{"compound": "ordered Hf₀.₅Zr₀.₅O₂", "space_group": "Pc", "system": "pair made of Al at the Zr position and W at the Hf position (Al_Zr–W_Hf), polar orthorhombic phase, Hf and Zr in alternate (001) planes, charge +1, atom: W with 7 O at 1.85 to 2.24 Å, part of the defect", "method": "PBEsol ΔSCF on r2SCAN geometries", "remark": "such values missed their lab check, which had only other elements", "W 4f binding energy minus that of tungsten substituting for hafnium in charge state +2 [eV]": -0.29}
{"compound": "bilayer of GaSe-type Ga2SSe (S-Ga-Ga-Se from the bottom) on GaSe-type Ga2SSe (Se-Ga-Ga-S from the bottom) with its upper layer shifted 1/6 of the cell's long diagonal from AbbA AbbA stacking", "system": "sites lettered from the bottom, anions in capitals, AbbA BccB is at 1/3", "method": "r2SCAN+rVV10", "remark": "not checked against measurements", "ΔE vs. AbbA BccB stacking [meV per unit cell]": 44.51, "vertical distance between the nearest atomic planes of adjacent layers [Å]": 3.549, "electrostatic potential jump from the vacuum below to the vacuum above [mV]": -0.2}
{"compound": "molybdenum monocarbide", "space_group": "P6̄m2", "system": "Si at the C position (Si_C)", "method": "optB86b-vdW on r2SCAN geometries", "remark": "not checked against measurements", "dissolution energy of Si with bulk Si and diamond as reference states [eV]": 2.80}
{"compound": "amorphous In-Ga-Zn oxide (In:Ga:Zn = 1:1:2)", "system": "Ga atom (bonded to 4 O; 2.96 Å from the defect) at an O vacancy with one H 2.4 Å away (charge -1; as H on metal; the missing O was bonded to 1 In, 1 Ga and 2 Zn; the metals nearest to the vacant site are Zn at 1.5 Å, Zn at 1.6 Å, In at 2.0 Å, Ga at 3.0 Å and Ga at 3.6 Å)", "method": "LAK on r2SCAN geometries", "remark": "such values missed their lab check; a learned potential made the glass; it may ionize in a larger cell; metals trap two of the electrons, and in HSE06 such forms are almost never as stable as charge +1; includes a lasting rearrangement of the glass", "C_Q (e²qQ/h) of ⁷¹Ga [MHz]": 32.5}
{"compound": "amorphous In-Ga-Zn oxide (In:Ga:Zn = 3:1:2)", "system": "hydroxyl's O at interstitial H (charge +1)", "method": "r2SCAN with half a core hole", "remark": "such values missed their lab check; a learned potential made the glass; some sites aren't minima in HSE06; some sites include a lasting rearrangement of the glass", "site-averaged O K-edge XANES onset energy (6 sites with 3 In nearest neighbors, 0.25 Mb cross-section criterion, 1 eV broadening, energy scale aligned with the measured ZnO peak) [eV]": 533.10, "centre of gravity of the oxygen K-edge absorption spectrum over 528–548 eV, with 1 eV broadening and calibration to the measured peak of ZnO, averaged across 29 sites [eV]": 539.98, "spectral centre of mass of the O K-edge absorption (528 to 548 eV, 1 eV smearing, calibrated using the measured peak of ZnO, minimum among 29 sites) [eV]": 539.21, "highest O K-edge XAS centroid among 29 sites (528–548 eV window, 1 eV broadening, aligned to the experimental peak of ZnO) [eV]": 540.86, "site-to-site scatter of the normalized first moment of the O K-edge absorption spectrum (1σ, 29 sites) [eV]": 0.32, "O K-edge XAS centroid (528–548 eV, 1 eV broadening, calibrated to the measured ZnO peak, averaged over the 3 O sites bonded to 2 In) [eV]": 539.87}
{"compound": "Ga₂O₃ (amorphous)", "system": "reaction Ga-O + H2S → Ga-SH + H-O of one molecule with one Ga-O bond, unreacted molecule adjacent to a 1.91 Å bond picked for a low-energy TS, target Ga 5-fold coordinated by O, leaving O 3-fold by Ga at 120° and 121° to the bond", "method": "r2SCAN+rVV10", "remark": "a learned potential made the glass", "QTAIM charge of the attacked Ga center [e]": 1.95, "QTAIM charge of the leaving O atom [e]": -1.29, "partial charge (Bader) on the molecule's S [e]": 0.00, "net atomic charge of the transferred H from Bader analysis [e]": 0.02}
{"compound": "the reaction ScCl3* → ScCl2* + Cl* on Sc/Si-terminated ScSi(010) (axes c < a < b)", "method": "optB88-vdW//rev-vdW-DF2", "remark": "the same calculation in rev-vdW-DF2 missed its lab check", "forward barrier Ea,fwd, referenced to the adsorbed reactant [eV]": 0.76, "transition-state energy relative to the gas-phase reactant [eV]": -3.37}
{"compound": "CdTe (F-43m) at a substitutional Li doping level of 4.5×10²⁰ cm⁻³ (Cd-site dopant fraction x = 3.12%)", "system": "non-SOC calculation, ordered array of charge-neutral dopants, undoped r2SCAN+rVV10 cell parameters", "method": "TASK on r2SCAN geometries", "remark": "not checked against measurements", "hole Fermi energy Ev − EF of the undoped host at equal hole density in the rigid-band approximation [eV]": 0.127, "DOS(EF) of the pristine host under equivalent rigid-band hole doping [per eV per cm³]": 5.4e+21}